Interstitial C in Nb2N in P-31m (C takes a site of N and pushes that atom out, under 1 bar each of CH4 and H2, if no compound forms) was studied in r2SCAN+rVV10 on rescaled r2SCAN geometries (remark: not checked against measurements; the lowest interstitial has a host atom off its site, which may take a high barrier to reach; in the undisturbed crystal it would dissolve less, bind to vacancies more strongly and perhaps move faster; beyond the dilute limit, so only a formal value), where its common logarithm of the equilibrium C-to-host atom ratio in solid solution at 100 °C equals 2.4, its common logarithm of the equilibrium C-to-host atom ratio in solid solution at 400 °C equals 3.7 and its common logarithm of the equilibrium C-to-host atom ratio in solid solution at 800 °C equals 4.6.